Simulation summary

| crystal | space group | method | pressure shift rate of the highest-frequency vibrational mode [cm-1/GPa] | mode Grüneisen parameter γ(ω_max) | minimum phonon Gruneisen parameter with a low-frequency cutoff of 50 cm-1 | bulk modulus B [GPa] | experiment |
|---|---|---|---|---|---|---|---|
| BaMg2Ge2 | No. 139 | DFT-r2SCAN | 5.8 | 1.01 | 1.01 | 48 | - |
| ScCu4In | No. 216 | DFT-r2SCAN | 5.2 | 2.15 | 1.1 | 128 | - |
| Pd5GaAs | No. 123 | DFT-r2SCAN | 3.6 | 2.53 | 2.22 | 168 | - |
| D022 TiAl3 | - | DFT-r2SCAN | 4.5 | 1.43 | 1.43 | 115 | bulk modulus = 105.6 GPa (tI8, polycrystal, average of single-crystal constants) |
| Ca(N3)2 | No. 70 | DFT-r2SCAN | 7.9 | 0.17 | -4.8 | 48 | bulk modulus = 31 GPa |
| BaSn | No. 63 | DFT-r2SCAN | 6.2 | 1.30 | 0.7 | 30 | - |
| Ca3SbAs | No. 59 | r2SCAN+rVV10 | 6.1 | 0.99 | 0.5 | 42 | - |
| Gd6WO12 | No. 148 | DFT-r2SCAN | 4.5 | 0.87 | 0.72 | 150 | - |
| AgCr2S4 | No. 227 | DFT-r2SCAN | 6.6 | 1.54 | -0.2 | 87 | - |
| Co4Ni | No. 87 | DFT-r2SCAN | 2.8 | 2.27 | 1.32 | 213 | - |
| Hf3Al3C5 | No. 194 | DFT-r2SCAN | 4.5 | 1.16 | 1.06 | 212 | - |
| half-Heusler YPtSb | - | DFT-r2SCAN | 3.1 | 1.84 | 1.84 | 108 | - |